First-principles data

dissociation of adsorbed SiCl₂CH₃ into adsorbed CH₃ and SiCl₂ on Si/Ti-terminated C54-TiSi₂(131) (axis setting a < b < c) was studied in r²SCAN+rVV10//rev-vdW-DF2 (remark: the same calculation in rev-vdW-DF2 missed its lab check), where its forward barrier Ea,fwd, referenced to the adsorbed reactant equals 1.75 eV.
Cl elimination from adsorbed SiH₂Cl₂ to adsorbed SiH₂Cl on Si-terminated RhSi(011) (MnP-type, lattice axes b < a < c) carrying 10.1 F/nm² (in-plane cell area 1.58 nm²) was studied in optB88-vdW//rev-vdW-DF2 (remark: the same calculation in rev-vdW-DF2 missed its lab check on clean surfaces' barriers; the surface itself rearranges; the layer rearranges into a lower form than its reference; the layer has a lower arrangement that the search missed; counts from the reactant's rearranged layer; the top may be too high, as its layer is in a higher form than the reactant's; may include a further rebuilding of the surface; only an estimate, as no saddle converged), where its forward barrier Ea,fwd, referenced to the adsorbed reactant equals 0.67 eV.
SiF₂CH₃(ads) → CH₃(ads) + SiF₂(ads) on NiSi(010) (Ni–Si termination, axis order b < a < c) was studied in rev-vdW-DF2 (remark: this method missed its lab check), where its forward barrier Ea,fwd, referenced to the adsorbed reactant equals 0.87 eV.
Al(CH₃CH(CH₂)CH₃)2(C5H5)_ads → Al(CH₃CH(CH₂)CH₃)2_ads + C5H5_ads on the Al-terminated NiAl (100) surface was studied in optB88-vdW//rev-vdW-DF2 (remark: the same calculation in rev-vdW-DF2 missed its lab check; a bond is so stretched that an adsorbate may be little more than its pieces; an adsorbate's ring lies on the surface, and has nearly left its metal; the barrier may be far too high, as the path may not begin at the reactant's lowest pose; the path may not begin at the reactant's pose), where its forward barrier Ea,fwd, referenced to the adsorbed reactant equals 1.33 eV.
Within RPBE//rev-vdW-DF2, Al(CH₃)₃* → Al(CH₃)₂* + CH₃* on Rh(211) precovered with 5.6 Cl atoms/nm² (in-plane cell area 1.07 nm²) (remark: a bond is so stretched that an adsorbate may be little more than its pieces; an adsorbed state may be short-lived; it may split as it lands; the saddle has no imaginary mode on a rigid slab; the layer rearranges into a higher form than its reference, and a lower one may exist; the reactant is unbound in this method, so this means little) is found to have a forward barrier Ea,fwd, referenced to the adsorbed reactant of 0.08 eV.
the reaction Al(EtCp)Cl2* → AlCl2* + (EtCp)* on Al-terminated Ni2Al3(10-11) was studied in r²SCAN+rVV10//rev-vdW-DF2 (remark: the same calculation in rev-vdW-DF2 missed its lab check), where its forward barrier Ea,fwd, referenced to the adsorbed reactant equals 0.46 eV and its saddle-point energy with respect to the gaseous reactant equals -2.02 eV.
Within rev-vdW-DF2, the reaction Ni(CH2CHCH2)(Cp)* → Ni(CH2CCH2)(Cp)* + H* on Ni-terminated δ-Ni2Si(100) (axes b < a < c) precovered with 4.8 I per nm² (1.05 nm² cell) (remark: this method missed its lab check on clean surfaces' barriers; the barrier may be too high, as the path starts above the reactants' lowest state; the layer rearranges into a higher form than its reference, and a lower one may exist; a lower path may have been missed) is found to have a forward barrier Ea,fwd, referenced to the adsorbed reactant of 1.12 eV.
Within rev-vdW-DF2, the reaction CH3CH2C* → CH3CHC* + H* on Si-terminated HfSi(210) (axes b < c < a) (remark: this method missed its lab check) is found to have a forward barrier Ea,fwd, referenced to the adsorbed reactant of 0.53 eV.